First-principles data

Crystal; Space group; Case; Functional; Remark; Result
Co4PtNi8; C2/m; -; PET-OMat-S (machine-learned potential); -; volume 11.2 Å³ per atom
orthorhombic perovskite ZnGeO3; -; P(O) center (4-fold site), substitution level 1/24; LDA; doubtful: it includes the strain energy of another functional's geometry; substitution energy 6.78 eV
Ru4GeSi3; P4/mmm, tetragonal; -; HSE06; -; density of states within about 0.2 eV of the Fermi level 0.106 states/eV per atom
Mg3AuZn2; P4/mmm, tetragonal; Cd(Zn) center, substitution level 1/8; r2SCAN+rVV10; -; density of states within about 0.4 eV of the Fermi level 0.272 states/eV per atom
Y2CF2; -; (11-20) film, with a thickness of about 7 Å, orientation given in the ordered crystal's own axes; PBEsol; -; electron affinity 1.79 eV
Sc4RhCu2Ga; R-3m; (10-10) surface, 4.0 Å film; PBEsol; -; work function 3.28 eV
thoreaulite (Ta2SnO6); -; -; r2SCAN; -; "computed widest gap near the Fermi level 2.446 eV; computed gap between filled and empty levels 2.446 eV"
Ni6CoPt; P-6m2, hexagonal; -; HSE12s; doubtful: the cell isn't fully relaxed; computed band gap 0.00 eV
BiSb5Se4S2Te3; P1; -; r2SCAN+D3(BJ); -; volume 28.6 Å³ per atom
TaPtSi; P21/m, monoclinic; -; MACE-MPA-0 (machine-learned potential); -; bulk modulus 169 GPa
pyrite-type SnO2; Pa-3, cubic; Ni(Sn) center, substitution level 1/16; r2SCAN; -; "lattice constant a 5.072 Å; mean distance from the doped site to its 6 nearest neighbours 1.938 Å; change in volume per atom -1.707 %"
Bi8Se3; C2/m, monoclinic; P(Se) center (6-fold site), substitution level 1/9; rVV10; doubtful; substitution energy 1.02 eV
MoMnGaC; P-3m1, trigonal; (11-20) slab, 5.9 Å thick film; HSE06; -; computed band gap 0.00 eV
KPF6; R-3, rhombohedral; -; r2SCAN; -; "lattice constant a 7.146 Å; lattice constant c 7.028 Å"
TaNbO5; Cc; Re substituting for Ta, 1 in 4; PBEsol; -; net spin moment of the cell 2 μB
AlBNP; R3m; neutral P vacancy, 64-atom cell; LDA; doubtful; "net spin moment of the cell 0.298 μB; largest spin moment on one atom 0.034 μB"